DFT results

reaction of TaBr4Cl with HCl to form TaBr3Cl2 and HBr in the gas phase; transition-state theory with Eckart tunneling on PBE0-D3(BJ)//ωB97X-D3(BJ) (remark: the same calculation in ωB97M-V missed its lab check on rates); log10 of the high-pressure-limit rate constant (cm³ molecule⁻¹ s⁻¹) at 100 °C -14.5; log10 of the high-pressure-limit rate constant (cm³ molecule⁻¹ s⁻¹) at 200 °C -14.2; log10 of the high-pressure-limit rate constant (cm³ molecule⁻¹ s⁻¹) at 300 °C -14.0; log10 of the high-pressure-limit rate constant (cm³ molecule⁻¹ s⁻¹) at 400 °C -13.8